orthorhombic ordered Hf2In0.25Ga0.75C (space group Imm2) was studied in r²SCAN, where its volume equals 16.5 Å³/atom.